First-principles data

## carbon diselenide (CSe2) (Pbcn)
DD-PBE0 results
calculated band gap: 4.20 eV

## Fe3Sn2 (R-3m), -3% biaxial strain in the (0001) plane
r2SCAN results
DOS within ~0.2 eV of EF: 0.462 states/eV per atom
DOS spin polarization near EF: -21.59 %
largest on-site spin moment: 2.343 μB
expt.: unstrained Fe3Sn2 (rhombohedral, R-3m): ordered moment 2.02 μB (for Fe, 4.2 K)